Calculated properties

Crystal; Space group; Case; Method; Surface energy [J/m²]
monoclinic Sn2Cd2Ni3(110) surface; C2/m, monoclinic; slab thickness = 7.7 Å; PBE; 1.0